[DFT-HSE06] m-zirconium dioxide, defect pair of germanium at the zirconium position and silicon at the zirconium position, lowest formation energy configuration for each q (remark: the supercell may bias an open shell's anisotropy; it may have changed its form; not checked against measurements): strain-induced shift in formation energy under -2% in-plane biaxial strain on (001), q = +1, E_F = E_VBM = -939 meV